Formula & Case & Method & Remark & Transition level above valence band of amorphous InGa3Zn2O8 (+2/+1) [eV] \\
\hline
complex of one oxygen vacancy and 2 fluorine atoms near the a-HfO2/a-InGa3Zn2O8 interface & 2.0 angstroms inside the HfO2 (amorphous) from interface 1 & HISS & one site in one model; a metastable level in HSE06; includes a wider rearrangement of the stack; the same calculation in HSE06 missed its lab check & 2.65 \\